Calculated properties

Compound, Space group, System, Functional, Remark, Result
AlNbO₃, No. 29, temperature: 300, "Boltzmann equation in PET-MAD, on a structure that the potential relaxed and DFT didn't", -, "mean lattice thermal conductivity at 300 K by the Boltzmann equation in a learned potential 34.18 W/(m K); lattice thermal conductivity in its best direction at 300 K by the Boltzmann equation in a learned potential 52.62 W/(m K); lattice thermal conductivity in its worst direction at 300 K by the Boltzmann equation in a learned potential 7.31 W/(m K); ratio of the best direction's lattice thermal conductivity to the worst's at 300 K by the Boltzmann equation in a learned potential 7.20; mean lattice thermal conductivity with one isotope of each element at 300 K by the Boltzmann equation in a learned potential 34.21 W/(m K); mean width of the phonons, as a share of their frequency, at 300 K by the Boltzmann equation in a learned potential 0.68 %"
Ba2ZrTeO6, R3m, -, r2SCAN, -, magnetic moment 0.00 μB per atom
ordered Nb₃Sn₀.₂₅Ge₀.₇₅, No. 167, (12-32)-oriented surface, r2SCAN, -, surface energy 2.10 J/m²
CsTi3GeBi4, P6/mmm, -, r2SCAN, the magnetic order is undecided, magnetic moment 0.21 μB per atom
manganese hexafluorozirconate, No. 148, -, "PBEsol+U, of the electrons alone, at long wavelengths", "relaxed again into space group Fm-3m, with a volume 22% larger than its try's", birefringence 0.000; refractive index 1.467
TiVO₃, No. 148, -, r2SCANh, -, volume 10.3 Å³ per atom
germanium disulfide, No. 122, -, r2SCAN, -, magnetic moment 0.00 μB per atom
BeCN₂, No. 122, -, r2SCANh, -, magnetic moment 0.00 μB per atom